SnRh₂Te in P2₁ by r2SCAN+rVV10 → ρ 10.24 g/cm³, signed distance to the hull of all other phases (positive above) 218 meV/atom, atomization energy per atom 4.67 eV/atom, electronic density of states at the Fermi level N(EF) 0.41 per eV per atom
ordered Ge₀.₁₂₅Si₀.₈₇₅ in P6₃mc by DFT (r2SCAN) → ρ 2.74 g/cm³, signed distance to the hull of all other phases (positive above) 16 meV/atom, atomization energy per atom 4.55 eV/atom
Au₃Rh₄Ti₆ in I4/mmm by DFT (r2SCAN) → ρ 10.50 g/cm³, atomization energy per atom 5.27 eV/atom, electronic density of states at the Fermi level N(EF) 0.702 per eV per atom
HfSiO in Cmcm by DFT (r2SCAN) → ρ 8.71 g/cm³, signed distance to the hull of all other phases (positive above) 380 meV/atom, atomization energy per atom 6.43 eV/atom, electronic density of states at the Fermi level N(EF) 0.16 per eV per atom
CrGaO₄ in C2/m by DFT (r2SCAN) → ρ 4.35 g/cm³, signed distance to the hull of all other phases (positive above) 71 meV/atom, atomization energy per atom 4.86 eV/atom
ThLi₂I₆ in P3̄1c by r2SCAN+rVV10 → ρ 5.05 g/cm³, signed distance to the hull of all other phases (positive above) 26 meV/atom, atomization energy per atom 3.40 eV/atom
ZnIrOsNb in F4̄3m by DFT (r2SCAN) → ρ 15.12 g/cm³, signed distance to the hull of all other phases (positive above) 0 meV/atom, atomization energy per atom 6.16 eV/atom, electronic density of states at the Fermi level N(EF) 0.04 per eV per atom
Be₇H₄Te₅ in P3 by r2SCAN+rVV10 → ρ 4.24 g/cm³, signed distance to the hull of all other phases (positive above) 13 meV/atom, atomization energy per atom 3.38 eV/atom
FeNiMg₆O₈ in I4/mmm by r2SCAN+U → ρ 4.29 g/cm³, signed distance to the hull of all other phases (positive above) 15 meV/atom
BeZn₃Te₄ in I4̄2m by r2SCAN+rVV10 → ρ 5.59 g/cm³, signed distance to the hull of all other phases (positive above) 6 meV/atom, atomization energy per atom 2.88 eV/atom
Ti2Fe4SnSi in P4/mmm by DFT (r2SCAN) → ρ 7.84 g/cm³, signed distance to the hull of all other phases (positive above) 106 meV/atom, atomization energy per atom 4.75 eV/atom
Ba8W3Re2O24 in R-3m by DFT (r2SCAN) → ρ 7.34 g/cm³, signed distance to the hull of all other phases (positive above) 48 meV/atom, atomization energy per atom 6.03 eV/atom, electronic density of states at the Fermi level N(EF) 0.29 per eV per atom
Mo₂Ta₅Pd₂N₆ in R3m, no spin by r2SCAN+rVV10 → ρ 13.32 g/cm³, atomization energy per atom 6.99 eV/atom, electronic density of states at the Fermi level N(EF) 0.518 per eV per atom
Be₄CuPt₃ in Im3̄m by MS2 → ρ 13.14 g/cm³, electronic density of states at the Fermi level N(EF) 0.39 per eV per atom
Sc3HfC2 in P-3m1 by DFT-LDA → ρ 5.80 g/cm³, signed distance to the hull of all other phases (positive above) 32 meV/atom, electronic density of states at the Fermi level N(EF) 0.74 per eV per atom
Lu₁₀Li₁₀O₁₉ in Imm2 by DFT (r2SCAN) → ρ 7.38 g/cm³, signed distance to the hull of all other phases (positive above) 27 meV/atom, atomization energy per atom 5.98 eV/atom
Ti4PdZnGa10 in Immm by DFT (r2SCAN) → ρ 7.31 g/cm³, signed distance to the hull of all other phases (positive above) -5 meV/atom, atomization energy per atom 3.76 eV/atom, electronic density of states at the Fermi level N(EF) 0.31 per eV per atom
VMo2N5 in Cmcm by r2SCAN+rVV10 → ρ 5.71 g/cm³, signed distance to the hull of all other phases (positive above) 278 meV/atom, atomization energy per atom 5.57 eV/atom, electronic density of states at the Fermi level N(EF) 0.42 per eV per atom
BiNb in I4̄ by DFT (r2SCAN) → ρ 9.52 g/cm³, signed distance to the hull of all other phases (positive above) 95 meV/atom, atomization energy per atom 4.32 eV/atom, electronic density of states at the Fermi level N(EF) 0.47 per eV per atom
In₂NaK₄CsNHS₅ in P1 by r2SCAN+rVV10 → ρ 2.96 g/cm³, signed distance to the hull of all other phases (positive above) 67 meV/atom, atomization energy per atom 3.27 eV/atom
PdSrF₆ in R3̄ by DFT (r2SCAN) → ρ 4.22 g/cm³, signed distance to the hull of all other phases (positive above) 38 meV/atom, atomization energy per atom 3.92 eV/atom
Mg2Au3TaO6 in C2/m by DFT (r2SCAN) → ρ 9.87 g/cm³, signed distance to the hull of all other phases (positive above) 34 meV/atom, atomization energy per atom 5.14 eV/atom
Zr₃CaC₂N₂ in R3̄m by DFT (r2SCAN) → ρ 5.75 g/cm³, signed distance to the hull of all other phases (positive above) 22 meV/atom, atomization energy per atom 6.86 eV/atom, electronic density of states at the Fermi level N(EF) 0.09 per eV per atom
RuMnTe₄ in P2/m by DFT (r2SCAN) → ρ 7.31 g/cm³, signed distance to the hull of all other phases (positive above) 77 meV/atom, atomization energy per atom 3.43 eV/atom, electronic density of states at the Fermi level N(EF) 0.30 per eV per atom